Simulation summary

compound & system & method & calculated max. energy gap near E$_{F}$ [eV] & calculated energy separation between the highest filled and lowest empty states [eV] \\
\hline
BiSbSeTe$_{2}$ & neutral vacancy on the antimony sublattice (V$_{Sb}$) in a sheet, 35-atom supercell & GGA-PBE & 0.880 & 0.000 \\